Simulation summary

OsPtSSnTe2 (space group P21)
functional: r2SCAN
magnetization M: 0.0 μ_B/atom

CsGaSi9Te2Zr6 (space group Pmm2)
functional: r²SCAN+rVV10
magnetization M: 0.0 μ_B/atom